With harmonic transition-state theory on RPBE//rev-vdW-DF2, we obtain for *SiH₄ → *SiH₃ + *H on Mo(321) predosed with iodine to 6.3 atoms nm⁻² (1.11 nm² surface supercell) a lg(k_rev/s⁻¹) at 300 °C, site-normalised, unit coverages of 5.4 and a base-10 logarithm of the reaction probability per incident gas molecule at 300 °C, if not blocked by the layer of -1.2.